First-principles data

Compound & Symmetry & Method & Remark & Computed band gap [eV] \\
\hline
trigonal SrPrIO₆ & P-31c & HSE & 4f levels left out & 4.47 \\
trigonal NiSnBr₆ & P-31c & HSE & - & 2.98 \\
hollandite KIr₄O₈ & I4/m & HSE & - & 0.00 \\
monoclinic Cs₂RbNbBr₈ & P2/m & HSE & - & 1.12 \\
PbHg2O4 & C2/m & HSE & - & 0.93 \\
tetragonal ordered Rb₀.₅K₀.₅SrBi & P4mm & HSE & - & 1.21 \\
tetragonal Sr₄SnS₅ & I4 & HSE & - & 2.57 \\
monoclinic Y₆CO₃N₂ & C2/m & r²SCAN & - & 0.00 \\
monoclinic WP₄O₁₂ & C2/c & HSE & - & 2.07 \\
monoclinic TiSnCl₆ & C2/m & HSE & - & 1.69 \\
tetragonal PtRhO₄ & I4₁md & HSE & - & 0.00 \\
monoclinic TlOsH₂Br₈ & C2/m & HSE & - & 1.11 \\
Cs3Er3US8 & R-3m & HSE & 4f levels left out & 2.63 \\
rhombohedral ordered Cs₀.₅Na₀.₅PbCl₃ & R3 & r2SCAN+rVV10 & - & 3.39 \\
LaCuPF & P4/nmm & HSE & - & 0.00 \\
RbTaV2O8 & Pnma & HSE & - & 4.32 \\